rhombohedral CuAgIrBr6 (space group R3), under biaxial strain of -1.2% in the (0001) plane; r2SCAN+D3(BJ); magnetic moment per atom: 0.11 Bohr magnetons per atom
trigonal PtCoNi (space group P3m1); r2SCAN+rVV10; magnetic moment per atom: 0.98 Bohr magnetons per atom